DFT results

With r2SCAN shifted to the HSE06 gap, we obtain for Li3Y2PuS6 (C2/m) a static index of refraction (electronic only) of 2.26, an electronic dielectric constant of 5.10, a 589 nm refractive index of 2.36, a zero-frequency electronic birefringence Δn(0) of 0.132, a birefringence Δn at 589 nm of 0.169 and a direct absorption edge (α = 1 μm⁻¹) of 2.72 eV. Calculations on Ni5Sn (C2/m) with r²SCAN yield a saturation magnetic polarisation Js of 0.28 T and a spin polarization ratio at the Fermi level of -61 %.